DFT results

MACE-MPA-0 (machine-learned potential) run on AgCo4Sn in F-43m finished: polycrystalline longitudinal sound velocity = 4.654 km/s, vt (polycrystal) = 2.186 km/s, elastic Debye temperature θD = 307.2 K
GGA-PBEsol run on KCuCl2 in I-42d finished: formation energy = -1.19 eV/atom
optB88-vdW run on SnAs in C2/m finished: volume = 29.7 Å3/atom
GGA-PBEsol run on TiAg3 in P6_3/mmc, +2% biaxial strain in the (0001) plane, other dimensions held finished: density of states within about 0.2 eV of the Fermi energy = 1.040 states/eV per atom, spin polarization near EF = 25.08 %, highest spin magnetic moment among all atomic sites = 0.762 μB, total energy per atom referenced to zero strain = 10.46 meV/atom, mean biaxial stress (tension positive) = 4.800 GPa
HSE run on Cs2AgTlCl5F in I4mm finished: theoretical E_gap = 1.09 eV
GGA-PBEsol run on AgCu2I4 in P-42m, -2.4% biaxial strain in the (001) plane finished: volume = 30.4 Å3/atom
DFT-LDA run on PS2 in C2/m finished: lowest zone-center optical phonon frequency (negative if imaginary) = -109.8 cm⁻¹
HSE run on Ti3Cu2Pd in P4/mmm finished: theoretical E_gap = 0.00 eV